Simulation summary

MoFe$_{3}$Ge$_{4}$ [R3] / MACE-MPA-0 (machine-learned potential) / bulk modulus: 111 GPa
Al$_{3}$InAs$_{4}$ [P$\bar{4}$3m], +1% uniaxial deformation along [110] / HSE06@PBE / computed smallest direct gap: 1.815 eV
MnFe$_{3}$Ni$_{3}$Co [Pmm2] / WC / computed band gap: 0.00 eV
K$_{3}$NaCu$_{4}$Mo$_{4}$N$_{8}$ [I$\bar{4}$m2], external pressure of 4.5 GPa / PBE / density of states within about 0.4 eV of the Fermi level: 0.534 states/eV per atom
Mg$_{4}$ZnO$_{5}$ [I4/m], under biaxial strain of +1% in the (001) plane / PBEsol (remark: doubtful) / hole mass (harmonic mean over directions): 2.381 m_e
SnSi$_{3}$O$_{8}$ [P3m1], at the lattice parameters of GeSi$_{3}$O$_{8}$ / PBEsol / mean distance to the nearest neighbour: 1.590 Å / mean distance from the Sn site to its 4 nearest neighbours: 1.831 Å
BaCaHf$_{2}$O$_{6}$ [Pm] / PBE (remark: doubtful) / hole mass (harmonic mean over directions): 1.676 m_e
GaB2P3 [Cmc21], +2.4% biaxial strain in the (100) plane, other dimensions held / PBE+D3(BJ) / computed smallest direct gap: 0.718 eV